Calculated properties

tetragonal HfGeSe [P4/nmm]; r2SCAN+rVV10; formation energy from the elements -1.08 eV/atom
orthorhombic Sn3Rh5 [Cmmm]; N12; formation energy from the elements -0.55 eV/atom